Computed values

OsIrAl3 (I4mm), (001) surface, sites: 2 / the study of adsorption in the RPA (on RPBE's orbitals and structures) / energy of CO on one atom less that at its best other site, in the RPA 1.02 eV